{"formula": "RbGeB3O7", "sg": "Pna21", "xc": "DFT (r2SCAN)", "longitudinal piezoelectric e constant maximised over direction [C/m2]": 0.14, "longitudinal piezoelectric d constant maximised over direction [pC/N]": 2.2, "highest shear-mode piezoelectric charge coefficient [pC/N]": 6.1, "magnitude of the hydrostatic piezoelectric coefficient dh [pC/N]": 1.6, "maximum g33 over all directions [mV m/N]": 44.1, "max. thickness-mode k² [%]": 0.4}
{"formula": "ScSi3", "sg": "No. 63", "xc": "DFT (r2SCAN)", "ρ(300 K) [micro-ohm cm]": 19}
{"formula": "nickel tantalate", "sg": "No. 150", "case": "at 300 K", "xc": "r²SCAN+U", "κL along a in a single 100 nm grain [W/mK]": 3.4, "lattice thermal conductivity κL of an individual 100 nm crystallite along the b axis [W/mK]": 3.4, "κL along c in a single 100 nm grain [W/mK]": 5.7}
{"formula": "TaSr3NaO6", "sg": "No. 167", "case": "n-type carriers", "xc": "r²SCAN + SOC", "peak thermoelectric power factor per relaxation time at 300 K [×10¹⁰ W/(m K² s)]": 16, "peak thermoelectric power factor per relaxation time at 600 K [×10¹⁰ W/(m K² s)]": 24, "peak thermoelectric power factor per relaxation time at 900 K [×10¹⁰ W/(m K² s)]": 25}
{"formula": "BaAuF6", "sg": "P-1", "case": "at 300 K", "xc": "DFT (r2SCAN)", "cubic force at classical thermal amplitudes (% of harmonic)": 20, "percentage contribution of four-phonon processes to the scattering of heat-carrying phonons": 10, "coherence contribution to lattice thermal conductivity in percent": 9}
{"formula": "lead selenide", "sg": "No. 63", "xc": "HSE06 + SOC", "Seebeck coefficient S of the undoped material at 600 K [uV/K]": 88, "Seebeck coefficient S of the undoped material at 900 K [uV/K]": 27}
{"formula": "CaHPO4·2H2O", "sg": "Cc", "xc": "r²SCAN+rVV10", "spontaneous electric polarisation (Ps) [μC/cm2]": 25.8, "upper limit of the energy barrier to polarisation reversal [meV atom⁻¹]": 66.0, "potential-well depth of the polar phase (upper limit) [meV atom⁻¹]": 31.4, "upper bound on the theoretical polarization switching field [MV/cm]": 359, "energy of the nonpolar reference structure relative to the polar phase [meV atom⁻¹]": 31.4}
{"formula": "Sr3As4", "sg": "No. 43", "case": "valence-band holes", "xc": "HSE06 + SOC", "S (300 K, doping 1e+18 cm⁻³) [uV/K]": 609, "S (300 K, doping 1e+19 cm⁻³) [uV/K]": 412, "S (300 K, doping 1e+20 cm⁻³) [uV/K]": 220, "S (300 K, doping 1e+21 cm⁻³) [uV/K]": 56}
{"formula": "LaY3V4O16", "sg": "C222", "xc": "DFT (r2SCAN)", "mean atomic volume [A^3/atom]": 14}
{"formula": "copper(I) phosphate", "sg": "No. 164", "case": "valence-band holes", "xc": "r²SCAN + SOC", "remark": "The undoped crystal's own electrons and holes change the coefficient by 10 μV/K or more up to 10¹⁹ per cm³ at 600 K and up to 10²⁰ at 900 K, and the second set's often at heavier doping and lower temperature too. Those values, of which some even have their sign reversed, hang on the gap, and on giving electrons and holes the same relaxation time. r2SCAN usually makes a gap too narrow. HSE06 gives these bands a gap of 1.96 eV", "peak thermoelectric power factor per relaxation time at 300 K [×10¹⁰ W/(m K² s)]": 23, "peak thermoelectric power factor per relaxation time at 600 K [×10¹⁰ W/(m K² s)]": 28, "peak thermoelectric power factor per relaxation time at 900 K [×10¹⁰ W/(m K² s)]": 26}
{"formula": "β-Mo2BaTeO9", "xc": "DFT (r2SCAN)", "frequency of the highest phonon mode [cm-1]": 946, "highest zone-centre LO frequency [cm-1]": 946, "mean phonon frequency [cm-1]": 365, "Debye temperature θD from the average phonon frequency [K]": 701, "maximum phonon gap width Δω_max [cm-1]": 65, "ZPVE [meV atom⁻¹]": 68.0}
{"formula": "Pt2KS3", "sg": "No. 166", "case": "at 300 K", "xc": "DFT (r2SCAN)", "cutoff frequency for 50% of the phonon heat transport in 100 nm grains [cm-1]": 47, "cutoff frequency for 90% of the phonon heat transport in 100 nm grains [cm-1]": 171}